## orthorhombic HgMgCd₄Se₄Te₂ (Pmm2), at 4.5 GPa
HSE06 results
a: 4.332 Å
unit-cell parameter b: 4.334 Å
lattice parameter c: 18.08 Å
ρ_calc: 6.093 g/cc
nearest-neighbor distance averaged over all atoms: 2.611 Å
minimum first-shell coordination distance d_min of Cd: 2.601 Å

## monoclinic magnesium metagermanate (P2₁/m), uniaxially strained by -3% along [010]
r²SCAN+D3(BJ) results
reciprocal of the direction-averaged inverse hole effective mass: 3.572 m_e
total energy per atom referenced to zero strain: 11.08 meV per atom
uniaxial stress (tension positive): -9.884 GPa

## cubic ZnUBa₂O₆ (Fm3̄m), +4.5% (001) biaxial strain
r²SCAN+rVV10 results
volume per atom: 15 Å3/atom

## TmAgTe2 (P-421m)
PBEsol results
volume per atom: 28 Å3/atom

## tetragonal SnNiCo₂ (P4/mmm)
PBEsol+SOC results
net magnetization: 0.5 Bohr magnetons per atom

## monoclinic MoCaBa₂O₆ (C2/m)
LAK results
remark: doubtful: it includes the strain energy of another functional's geometry
enthalpy of formation: -3.0 eV atom⁻¹

## BaAuP (P-6m2), +1.5% uniaxial strain along [0001]
HLE17 results
N(E) within ~0.2 eV of E_F: 0.038 states/eV per atom

## HfZr2PdNi3Sb4 (Pm), -0.8% biaxial strain in the (001) plane
r²SCAN results
calculated electronic band gap: 0.0 eV

## hexagonal ScKO₂ (P6₃/mmc), at 10 GPa
PET-OMat-S (machine-learned potential) results
K_0: 139 GPa

## orthorhombic PbSn₃Ru₂ (Fmm2)
PET-OMat-S (machine-learned potential) results
frequency of the lowest Γ-point optical mode (negative values denote imaginary frequencies): 75.61 cm^-1

## monoclinic Zn₃Cd₂MgTe₆ (Cm)
PBEsol results
conduction-band effective mass: 0.09 m_e

## monoclinic C₇H₄NiO₂S₇ (C2/c), at 2 GPa
DSH results
calculated smallest direct gap: 0.980 eV